Computed values

According to r2SCAN, substitutional Ge on the P site (GeP) in AgSrP (P63/mmc) (1 of 8 replaced) has a lattice parameter along the a axis of 4.403 Å, a cell parameter along the c axis of 8.448 Å, a ⟨d_NN⟩ (dopant site, 3-fold coordination) of 2.570 Å and a volume change per atom of 1.377 %.

According to LDA, Sn3Ge7Si2 (P3m1) (remark: doubtful) has an electronic DOS in a window of about ±0.4 eV centered on the Fermi energy of 0.186 states/eV per atom.

According to PBEsol, Ca2Co5Ge4 (C2/m) has a mean atomic volume of 16 Å3/atom.

According to BEEF-vdW, a (10-10) film of Mn3Sn (about 9 Å thick) has a total magnetic moment per atom of 1.3 μB per atom.